Calculated properties

Compound, Space group, Case, measured, Functional, Result
Zn2CdBe2Te5, I-4m2, -, -, HSE, theoretical minimum direct energy gap 2.346 eV; harmonic mean of the directional hole effective masses 0.299 mₑ; VRH shear modulus G 26.31 GPa; aggregate Young's modulus Y (VRH) 67.25 GPa; second-order elastic constant C11 89.80 GPa; second-order elastic constant C12 21.15 GPa
AlGaScN3, Imm2, -, -, HSE, theoretical minimum direct energy gap 3.368 eV
Cs2Pd2PtSe4, Fmmm, -, -, HSE, theoretical minimum direct energy gap 2.105 eV
LaK2RbBr6, R3, "+1% biaxial strain in the (0001) plane, other dimensions held", -, GGA-PBEsol, theoretical minimum direct energy gap 4.149 eV
silver carbonate, P2_1/m, +0.75% shear strain between [001] and [010], -, HISS, theoretical minimum direct energy gap 3.641 eV; energy relative to the unstrained structure 0.060 meV per atom; shearing stress 0.181 GPa
YScO3, Imma, -, -, HSE, theoretical minimum direct energy gap 5.221 eV
BiVY2O8, I-4m2, -, -, DD-RSH-CAM, theoretical minimum direct energy gap 4.807 eV
Na2RbP, Pmmn, -, -, r2SCAN0, theoretical minimum direct energy gap 1.719 eV
NaSr2Nb3O10, P4/mmm, -, -, LDA, theoretical minimum direct energy gap 1.826 eV
AgBiOSe, P4/nmm, -, -, HSE06+D3(BJ), theoretical minimum direct energy gap 1.534 eV
Al5ScN6, P-4m2, +1.6% biaxial strain in the (110) plane, -, GW (G0W0 from r2SCAN), theoretical minimum direct energy gap 4.173 eV
ordered W0.5Mo0.5S2, P-6m2, -, "W0.5Mo0.5S2 (alloy, P63/mmc): smallest direct gap 1.86 eV (300 K, A exciton transition energy, exciton binding not added)", r2SCAN0, theoretical minimum direct energy gap 2.712 eV
BiAlBa2O6, Fm-3m, -, -, r2SCAN+rVV10, theoretical minimum direct energy gap 0.355 eV
TlMgRhI6, P312, -, -, revPBE0, theoretical minimum direct energy gap 3.043 eV; VRH shear modulus G 5.99 GPa; aggregate Young's modulus Y (VRH) 15.45 GPa; second-order elastic constant C11 30.25 GPa; second-order elastic constant C12 12.15 GPa; second-order elastic constant C13 6.67 GPa
InGaAlP3, Pmm2, -, -, PBEsol+D3(BJ), theoretical minimum direct energy gap 1.398 eV
CaLi2I4, C2/m, -, -, GW (G0W0 from r2SCAN), theoretical minimum direct energy gap 6.498 eV
Cu2CdSiSe4, Pmn21, +1% uniaxial strain along [100], -, HSE, theoretical minimum direct energy gap 1.569 eV; energy relative to the unstrained structure 0.496 meV per atom; uniaxial stress (tension positive) 0.693 GPa
MgO, Fm-3m, "+2% uniaxial strain along [001], other dimensions held", "unstrained MgO (rock-salt, Fm-3m): band gap 7.8 eV (approximate)", r²SCAN, theoretical minimum direct energy gap 5.497 eV
CdNa2GeTe2Se2, C2, on the lattice of Ag2CdGeTe2Se2, -, HSE, theoretical minimum direct energy gap 1.754 eV
TlAg2PBr6, R-3, -, -, AM05, theoretical minimum direct energy gap 1.896 eV
ZrPt4S5Se5, P3m1, -, -, HSE06+D3(BJ), theoretical minimum direct energy gap 1.209 eV
Hg3S2Se, Cmc2_1, -, -, HSE, theoretical minimum direct energy gap 0.251 eV
monoclinic indium tantalate, -, -, -, DD-r2SCANH, theoretical minimum direct energy gap 6.381 eV
SnCaN2O8, C2/m, -, -, WC, theoretical minimum direct energy gap 2.663 eV
BVO4, I4_1/amd, -, -, DD-RSH-CAM, theoretical minimum direct energy gap 2.854 eV
Al2Ga2PSb2As, C2, -, -, r²SCAN, theoretical minimum direct energy gap 1.298 eV
KNa2Sb, Fm-3m, -, "band gap 1.0 eV (cubic, p-type photocathode)", GGA-PBEsol, theoretical minimum direct energy gap 0.774 eV
Ce2N2Se, P-3m1, -, -, HSE, theoretical minimum direct energy gap 1.961 eV
ordered ZnSe0.125Te0.875, P3m1, -3% biaxial strain in the (10-10) plane, -, HSE, theoretical minimum direct energy gap 1.547 eV; energy relative to the unstrained structure 15.43 meV per atom; average in-plane stress (tensile positive) -2.978 GPa
SnInS3, P-31m, on the lattice of InGeS3, -, evGW@r2SCAN, theoretical minimum direct energy gap 2.198 eV
MgSrSe2, R-3m, +1% biaxial strain in the (0001) plane, -, HSE, theoretical minimum direct energy gap 3.071 eV
Al5InAsSb5, P3m1, -, -, HSE, theoretical minimum direct energy gap 1.192 eV